Formula & Space group & Functional & Result \\
\hline
HO–Si–CH$_2$–Si(O)–NH$_2$ surface dimer under −1% strain & - & PBE & sum of the strain and steric energies 0.86 eV per dimer \\
rhombohedral Ba$_2$CuSi & No. 160 & r2SCAN & density 4.07 g/cm³; signed distance to the hull of all other phases (positive above) 17 meV/atom; atomisation energy per atom 3.47 eV/atom; electronic density of states at the Fermi level N(E$_F$) 0.63 per eV per atom \\
orthorhombic ZnSbO$_2$Cl & No. 63 & r2SCAN+rVV10 & cell volume per atom 21.2 Å³ per atom \\
AlSbO4 & P-421m & r2SCAN & cell volume per atom 10.2 Å³ per atom \\